First-principles data

As1 Ga1, complex of Zn substituting for Ga and a vacant As site, charge -1, spin 1/2, about Cs symmetry, nucleus: As with 4 Ga at 2.44 to 2.52 Å, 5.96 Å from the atom with the most spin, mean of 2 alike by HSE06 hybrid DFT (remark: this charge is never the stable one; the isotropic part lacks core polarization; in a test radical the isotropic part was over 25% off the all-electron value) => ⁷⁵As isotropic hyperfine coupling constant a_iso 117 MHz, b(⁷⁵As) (anisotropic hf term, A∥ = a + 2b) 7.55 MHz